Within HSE06, substitutional carbon (C_O) with additional fluorine near the a-HfO₂/a-In₂O₃ heterointerface (z = 6.4 Å into amorphous In₂O₃, with z = 0 at interface 1) (remark: one site in one model; one charge is only metastable; includes a wider rearrangement of the stack; an unsure charge correction; its depth differs with its charge; this method missed its lab check) is found to have a transition level above valence band of amorphous In2O3 (+5/+3) of 4.15 eV.